HF adsorbate on the silicon-terminated (112) face of tetragonal-phase MoSi2 by rev-vdW-DF2 -> r(F–H) within the adsorbate 0.95 Å
HF(ads) on I-precovered Ru(0001) with an I areal density of 5.9 × 10^14 cm⁻², slab cell with a surface area of 1.02 nm² by rev-vdW-DF2 -> r(F–H) within the adsorbate 0.96 Å
HF on the Ru/Si-terminated CsCl-type RuSi(110) surface by rev-vdW-DF2 -> r(F–H) within the adsorbate 0.95 Å
HF adsorbed on Rh(111) precovered with 11.9 O per nm², 1.01 nm² cell by rev-vdW-DF2 -> r(F–H) within the adsorbate 0.94 Å
HF/Al3Ti(110) (Al-terminated) by rev-vdW-DF2 -> r(F–H) within the adsorbate 0.95 Å
HF adsorbed on Ir(111) by rev-vdW-DF2 -> r(F–H) within the adsorbate 0.95 Å